PBEsol gives FeCoAl (space group I4mm) a min. optical phonon freq. at Γ (imag. as negative) of 258.0 cm⁻¹.
PET-OMat-S (machine-learned potential) predicts that Li2MgHgN2 (space group R3m) has a min. optical phonon freq. at Γ (imag. as negative) of 106.0 cm⁻¹.
PET-OMAD-S (machine-learned potential) predicts that CsKNa2Mg4As4 (space group I4mm) has a min. optical phonon freq. at Γ (imag. as negative) of 63.49 cm⁻¹.
SevenNet-0 (machine-learned potential) gives La2AgAs2O (space group C2/m) (remark: doubtful: it relaxed to a cell whose proportions differ from the given one's by over 8%) a min. optical phonon freq. at Γ (imag. as negative) of 55.51 cm⁻¹.
PET-OMat-S (machine-learned potential) gives Y2PdAg (space group Fm-3m) a min. optical phonon freq. at Γ (imag. as negative) of 53.28 cm⁻¹.
MACE-MPA-0 (machine-learned potential) gives Ag2SnSTe2 (space group P3m1) a min. optical phonon freq. at Γ (imag. as negative) of 14.53 cm⁻¹.
MACE-MPA-0 (machine-learned potential) gives GdMgAsO (space group P4/nmm) a min. optical phonon freq. at Γ (imag. as negative) of 13.26 cm⁻¹.
HSE06 gives Mg4La4CdAg3In4 (space group P-43m) a min. optical phonon freq. at Γ (imag. as negative) of 29.13 cm⁻¹.
r2SCAN gives Li2Ta2Se3S (space group P3m1) a min. optical phonon freq. at Γ (imag. as negative) of 40.54 cm⁻¹.
PBEsol predicts that Ge6SSeTe4 (space group Cm) has a min. optical phonon freq. at Γ (imag. as negative) of 35.00 cm⁻¹.
PET-MAD-S 1.6 (machine-learned potential) predicts that BaSeCl (space group Immm) has a min. optical phonon freq. at Γ (imag. as negative) of 54.59 cm⁻¹.
PET-MAD-S 1.6 (machine-learned potential) predicts that CaTiH6 (space group R-3m) has a min. optical phonon freq. at Γ (imag. as negative) of -552.0 cm⁻¹.
MACE-MPA-0 (machine-learned potential) gives LiMgAu8Zn2Ga4 (space group I4/mmm) a min. optical phonon freq. at Γ (imag. as negative) of 18.82 cm⁻¹.
MACE-MPA-0 (machine-learned potential) gives Cu5Ge (space group C2/m) a min. optical phonon freq. at Γ (imag. as negative) of 110.5 cm⁻¹.
PET-OMat-S (machine-learned potential) gives TiNb2Ir4Al (space group R-3m) a min. optical phonon freq. at Γ (imag. as negative) of 24.11 cm⁻¹.
HSE06 predicts that Pd2Cd (space group C2/m) has a min. optical phonon freq. at Γ (imag. as negative) of 88.77 cm⁻¹.